{"formula": "CH3C adsorbed on Rh(211)", "xc": "r²SCAN+rVV10//rev-vdW-DF2", "remark": "the same calculation in rev-vdW-DF2 missed its lab check; the slab's lower magnetic state isn't used", "ΔE_f [CH4(g)/H2(g) reference] [eV]": 1.00}
{"formula": "F on O's site in amorphous In-Ga-Zn oxide (In:Ga:Zn = 2:3:1)", "case": "at an O site originally bonded to Ga at 1.95 Å, Ga at 2.12 Å, In at 2.13 Å, In at 2.30 Å, Fermi level at the conduction band minimum, against ½F2 and ½O2", "xc": "r2SCAN", "remark": "a learned potential made the glass; not checked against measurements; one site in one model", "formation energy of the defect in the +1 charge state [eV]": -0.86}
{"formula": "oxygen interstitial defect in a-In-Ga-O, In/Ga = 1/1", "case": "at a site where it rests at charge 0 as a peroxide ion, with O bonded to Ga at 1.93 Å, and O bonded to Ga at 1.87 Å, Ga at 1.91 Å, Fermi level at the conduction band minimum, against ½O2", "xc": "HISS", "remark": "a learned potential made the glass; not checked against measurements, and a related check on crystals missed; one site in one model", "formation energy of the defect in the 0 charge state [eV]": 1.27, "formation energy of the defect in the -2 charge state [eV]": -1.41}
{"formula": "SiFCH3* on Si-terminated Mo3Si(110)", "xc": "RPBE//rev-vdW-DF2", "remark": "the same calculation in rev-vdW-DF2 missed its lab check", "formation energy (gas-phase reference states: CH4, SiH4, HF, H2) [eV]": -0.99}
{"formula": "CH3C(CH)CH2 adsorbed on Mo(321)", "xc": "RPBE//rev-vdW-DF2", "remark": "the same calculation in rev-vdW-DF2 missed its lab check", "ΔE_f [CH4(g)/H2(g) reference] [eV]": 3.28}
{"formula": "interstitial O in amorphous In-Ga-Zn oxide (In:Ga:Zn = 4:2:3)", "case": "at a site where it rests at charge 0 as a peroxide ion, with O bonded to Ga at 1.92 Å, Zn at 2.08 Å, and O bonded to Zn at 1.94 Å, Zn at 1.99 Å, Fermi level at the conduction band minimum, against ½O2", "xc": "HISS", "remark": "a learned potential made the glass; not checked against measurements, and a related check on crystals missed; one site in one model", "formation energy of the defect in the 0 charge state [eV]": 1.05, "formation energy of the defect in the -2 charge state [eV]": -1.45}
{"formula": "a-InGaZnO (In:Ga:Zn = 5:1:6) with one O atom replaced by N", "case": "n-type limit (E_F at the CBM), ½N2 and ½O2 reservoirs, O site with pre-defect bonds Zn–O 1.94, 1.97, 2.03 Å and In–O 2.10 Å", "xc": "r2SCAN", "remark": "a learned potential made the glass; not checked against measurements, and a related check on crystals missed; one site in one model", "formation energy of the defect in the +1 charge state [eV]": 5.17}
{"formula": "CHCH2CH2C adsorbed on the Ir (111) facet", "xc": "optB88-vdW//rev-vdW-DF2", "remark": "the same calculation in rev-vdW-DF2 missed its lab check", "ΔE_f [CH4(g)/H2(g) reference] [eV]": 2.88}